Computed values

PBE+D4 predicts that the (110) surface of Li3Ag (Fm-3m) (9.1 Å film) (remark: doubtful: it includes the strain energy of another functional's geometry) has an E_surf of 0.68 J/m2.

MACE-MPA-0 (machine-learned potential) predicts that the (100) surface of ZrCuInBi (P4/nmm) (8.4 Å film) has an E_surf of 0.36 J/m2.

RPBE gives the (110) surface of SnSiO4 (No. 20) (d_slab = 10.2 Å) (remark: doubtful: it includes the strain energy of another functional's geometry) an E_surf of 0.55 J/m2.

SCAN predicts that the (10-10) surface of wurtzite magnesium telluride (d_slab = 4.0 Å) (remark: doubtful: it includes the strain energy of another functional's geometry) has an E_surf of 0.31 J/m2.

GGA-PBE gives the (110) surface of Pb4SSe3 (No. 123) (d_slab = 6.0 Å) (remark: doubtful: it includes the strain energy of another functional's geometry) an E_surf of 0.17 J/m2.

MACE-MPA-0 (machine-learned potential) predicts that the (110) surface of TiNiCu (No. 107) (d_slab = 8.9 Å) has an E_surf of 1.70 J/m2.

GGA-PBEsol predicts that the (100) surface of Sr2Ca2Bi2O (Imm2) (7.2 Å film) has an E_surf of 0.80 J/m2.

MACE-MPA-0 (machine-learned potential) predicts that the (010) surface of IrPd3 (No. 11) (d_slab = 3.9 Å) has an E_surf of 1.69 J/m2.

DFT-LDA predicts that the (11-20) surface of MoN (P63/mmc) (5.7 Å film) (remark: doubtful: it includes the strain energy of another functional's geometry) has an E_surf of 2.93 J/m2.

Stillinger-Weber (force field) gives the (11-20) surface of Zn5S3Se2 (No. 160) (d_slab = 7.7 Å) an E_surf of 1.07 J/m2.

WC gives the (100) surface of beta-Ga2O3 (C2/m) (18.2 Å film) (remark: doubtful: it includes the strain energy of another functional's geometry) an E_surf of 0.65 J/m2.

PET-OMat-S (machine-learned potential) predicts that the (010) surface of TaNbP4 (No. 8) (d_slab = 8.2 Å) has an E_surf of 1.69 J/m2.